* KTl2Cu2Br7 (space group I4/mmm): r2SCAN+rVV10 volume per atom 27.8 A^3/atom
* tetragonal Mn2NiIr9 (space group P4/mmm): r²SCAN volume per atom 13.8 A^3/atom
* monoclinic Sr8SbP4 (space group C2/m): r2SCAN+rVV10 volume per atom 40.8 A^3/atom
* trigonal BaAgAu2Zn2 (space group P-3m1): r²SCAN volume per atom 22.1 A^3/atom
* monoclinic NiAu2Sn4 (space group C2/m): r²SCAN volume per atom 21.8 A^3/atom
* monoclinic Cr2VI6 (space group C2/m): r2SCAN+U+rVV10 volume per atom 33.3 A^3/atom
* orthorhombic Nb3Rh3Ir2 (space group Pmmm): r²SCAN volume per atom 15.2 A^3/atom
* tetragonal Al2AsP (space group I-42d): r²SCAN volume per atom 21.7 A^3/atom